We ran a mean-field microkinetic model on RPBE//rev-vdW-DF2 (worse than guessing on published processes) on thermal ALD of NbSi2 on Si-terminated NbSi2(10-12) from NbH3Cp2, then SiH4, then H2 (doses: 10 Pa for 2 s then 100 Pa for 10 s then 100 Pa for 10 s, with 5 s purges) (remark: this model missed its lab check; the model has no sink for the precursor's carbon, so any that stays limits growth; saturation is unsure, as dense layers rebuild the surface; no growth of NbSi2; that may be false, as this functional puts deposition too far uphill) and found that its net Nb growth per cycle (100 °C) is 0.00 atoms/nm², its net Si growth per cycle (100 °C) is 0.00 atoms/nm², its net Nb growth per cycle (200 °C) is 0.00 atoms/nm², its net Si growth per cycle (200 °C) is 0.00 atoms/nm², its net Nb growth per cycle (300 °C) is 0.00 atoms/nm² and its net Si growth per cycle (300 °C) is 0.00 atoms/nm².